With optB88-vdW//rev-vdW-DF2, we obtain for the reaction of Ti(N(CH3)2)2Cl2* with AlI2* to form Ti(N(CH3)2)2Cl* and AlClI2* on Al-terminated Al3Ti(110) (remark: this method puts whole depositions too far uphill) a reaction energy (each species adsorbed separately) of 0.04 eV.
With optB88-vdW//rev-vdW-DF2, we obtain for the reaction Ir(acac)(CO)2* → Ir(CH3C(O)CHC(CH2)O)(CO)2* + H* on Al/Ir-terminated IrAl(110) (acac: acetylacetonate) (remark: this method puts whole depositions too far uphill) a reaction energy (each species adsorbed separately) of -0.47 eV.
Calculations on the surface reaction cyclo[CH(CH2CH3)CH2CH2CH2CH2](ads) → cyclo[C(CH2CH3)CH2CH2CH2CH2](ads) + H(ads) on CoAl(110) with mixed Al/Co termination with RPBE//rev-vdW-DF2 (remark: not checked against measurements) yield a reaction energy (each species adsorbed separately) of 0.67 eV.
Calculations on the reaction [C4H12NSi]* + Ru(dmbd)(CO)3 → [C4H12NSi]Ru(dmbd)(CO)2* + CO (Ru(dmbd)(CO)3 = tricarbonyl(2,3-dimethylbutadiene)ruthenium) at a full inhibitor layer of bis(dimethylamino)dimethylsilane (bound by SiMe2(NMe2)2 + H* → SiC4H12N* + C2H7N; 2.1 per nm²), less one molecule per cell, on non-crystalline SiO2 with 4.1 surface OH groups per square nanometer (in-plane cell area 1.45 nm²) with r²SCAN+rVV10 (remark: not checked against measurements; one patch of a glass that a learned potential made; the reference layer relaxed to a lower form; the slab has a lower form) yield a reaction energy (from the separated reactants to the adsorbed products) of 0.77 eV and a reaction energy (from the separated reactants to the separated products) of 0.97 eV.
Calculations on the reaction chain-C6* → CCCCC* + C* on Si-terminated NbSi2(10-12) (chain-C6: a chain of bare carbon atoms) with r²SCAN+rVV10//rev-vdW-DF2 (remark: not checked against measurements) yield a reaction energy (each species adsorbed separately) of 0.71 eV.
With RPBE//rev-vdW-DF2, we obtain for TiCl4_ad + H_ad → TiCl3_ad + HCl_ad on TiSi(210) (Si-terminated, b < c < a) (remark: this method puts whole depositions too far uphill) a reaction energy (each species adsorbed separately) of 0.85 eV.
With r²SCAN on r²SCAN+rVV10 geometries, we obtain for the reaction Ti-O + H2O → Ti-OH + H-O of one molecule with one Ti-O bond in amorphous TiSi2O6 (lowest found in a search over such bonds) (remark: the same calculation in r2SCAN+rVV10 missed its lab check on reaction energies; a learned potential made the glass; the search is unsure in glasses with a metal) a reaction energy (from the free gas and the empty glass, negative if favourable) of -1.42 eV.
Calculations on CHCHO* → HCO* + CH* on Rh(211) with rev-vdW-DF2 (remark: not checked against measurements) yield a reaction energy (each species adsorbed separately) of -0.44 eV.
With rev-vdW-DF2//r²SCAN+rVV10, we obtain for the reaction C5H5* → C5H4* + H* (ligand's decomposition on a metal; following CpH → C5H5* + H) on bare Mo(110) surface (in-plane supercell area 1.12 nm²) (remark: not checked against measurements) a reaction energy of 0.01 eV and a reaction energy (to the product, at the best site found) of -0.27 eV.
With RPBE//r²SCAN+rVV10, we obtain for the reaction O-H* + O-Hf(NEtMe)3* → (O)2Hf(NEtMe)2* + HNEtMe (later ligand exchange; following O-H* + Hf(NEtMe)4 → O-Hf(NEtMe)3* + HNEtMe; the grafted Hf is bonded to two O of the surface) on non-crystalline InGaZnO4 with 6.9 surface OH per nm² (in-plane supercell area 1.16 nm²) (remark: not checked against measurements; may be largely strain; one patch of a glass that a learned potential made; other bonds change too) a reaction energy (to the separated products) of 1.52 eV and a desorption energy of the gaseous product of 0.75 eV.
Calculations on SiI2OC(CH3)(CHC(CH3)(O))* → SiIOC(CH3)(CHC(CH3)(O))* + I* on Ni/Si-terminated NiSi(111) with r²SCAN+rVV10//rev-vdW-DF2 (remark: not checked against measurements) yield a reaction energy (each species adsorbed separately) of -0.62 eV.
Calculations on the reaction CH3C(C)C(CH)CH3* + O* → CH3C(C)C(C)CH3* + OH* on Ru(0001) with rev-vdW-DF2 (remark: not checked against measurements) yield a reaction energy (each species adsorbed separately) of 0.46 eV.
With rev-vdW-DF2, we obtain for O atom transfer from adsorbed MoOCl3 to the Si-terminated (112) surface of tetragonal MoSi2, leaving MoCl3* (remark: this method puts whole depositions too far uphill) a reaction energy (each species adsorbed separately) of -1.11 eV.
Calculations on the reaction O-H* + HfCp(NMe2)3 → O-Hf(C5H5)(NMe2)2* + HNMe2 (HfCp(NMe2)3 = (cyclopentadienyl)tris(dimethylamido)hafnium) at a full inhibitor layer of 3-hexyne (bound by hexyne + H* → C6H11*; 2.5 per nm²), less one molecule per cell, on non-crystalline HfO2 with 6.7 surface OH groups per square nanometer (in-plane cell area 1.19 nm²) with HSE06-D3(BJ)//r²SCAN+rVV10 (remark: not checked against measurements; includes a rearrangement of the surface; one patch of a glass that a learned potential made) yield a reaction energy (from the separated reactants to the separated products) of -1.67 eV.
Calculations on the reaction La-O + HF → La-F + H-O of one molecule with one La-O bond in amorphous La2Si2O7 (at one 2.45 Å bond picked as typical, with the attacked La bonded to 7 O, and the leaving O to 1 Si and 2 La at angles of 97° and 145° to the bond) with rev-vdW-DF2 on r²SCAN+rVV10 geometries (remark: the same calculation in r2SCAN+rVV10 missed its lab check on reaction energies; a learned potential made the glass; other bonds change too; the search is unsure in glasses with a metal; the molecule falls apart with no barrier) yield a reaction energy (from the free gas and the empty glass, negative if favourable) of -0.59 eV.
Calculations on the reaction HI* → H* + I* on Al/Ni-terminated NiAl(110) precovered with 4.3 I per nm² (slab cell with a surface area of 0.94 nm²) with RPBE//rev-vdW-DF2 (remark: not checked against measurements) yield a reaction energy (each species adsorbed separately) of -0.66 eV.
Calculations on the reaction SiH2(g) → SiH2* (addition to dangling bonds; the Si atom bridges the two sites) at two bonded surface atoms (bare Ge and bare Ge) on otherwise H-covered Si(110) (1.25 nm² cell) with HSE06-D3(BJ)//r²SCAN+rVV10 (remark: not checked against measurements; a structure isn't fully relaxed) yield a reaction energy (from the separated reactants to the product) of -2.98 eV.
Calculations on the elementary step Me-amd_ads + CH3CH2OH_ads → HMe-amd_ads + CH3CH2O_ads on the (111) facet of Ir (HMe-amd: N,N'-dimethylacetamidine, Me-amd: N,N'-dimethylacetamidinate) with r²SCAN+rVV10//rev-vdW-DF2 (remark: not checked against measurements) yield a reaction energy (each species adsorbed separately) of 0.19 eV.
Calculations on N2(ads) → 2 N(ads) on Cu(111) with RPBE//rev-vdW-DF2 (remark: not checked against measurements) yield a reaction energy (each species adsorbed separately) of 3.40 eV.
With rev-vdW-DF2, we obtain for loss of one Cl atom from adsorbed SiCl4 to the surface, forming SiCl3* and Cl*, on Si-terminated Mo5Si3(110) (remark: not checked against measurements) a reaction energy (each species adsorbed separately) of -1.62 eV.
With optB88-vdW//r²SCAN+rVV10, we obtain for the reaction Si2H6 → SiH2(SiH3)* + H* on Si(100)-p(2×2) (bare surface, buckled dimers) (in-plane cell area 1.18 nm²) (remark: not checked against measurements) a reaction energy (from the separated reactants to the adsorbed products) of -2.08 eV.
With optB88-vdW//rev-vdW-DF2, we obtain for the reaction CH3C(CH2)CH3* → CH3C(CH2)CH2* + H* on Al-terminated RuAl(100) precovered with 1.9 tmm per nm² (1.07 nm² cell, tmm: trimethylenemethane) (remark: not checked against measurements) a reaction energy (each species adsorbed separately) of -0.37 eV.
Calculations on the reaction Al-O + HF → Al-F + H-O of one molecule with one Al-O bond in amorphous phase of Al2O3 (single representative site, r(Al–O) = 1.91 Å, 5 O on the attacked Al, 4 Al on the leaving O, angles to the bond 91°/92°/156°) with PBE0-D3(BJ) on r²SCAN+rVV10 geometries (remark: the same calculation in r2SCAN+rVV10 missed its lab check on reaction energies; a learned potential made the glass; the search is unsure in glasses with a metal; the molecule splits at another bond first; the attacked bond doesn't fully break) yield a reaction energy (from the free gas and the empty glass, negative if favourable) of 0.32 eV.
Calculations on the splitting of a C6 chain into CCCC and C2 (all adsorbed) on the silicon-terminated (110) face of Mo3Si (chain-C6: a chain of bare carbon atoms) with r²SCAN+rVV10//rev-vdW-DF2 (remark: not checked against measurements) yield a reaction energy (each species adsorbed separately) of 0.02 eV.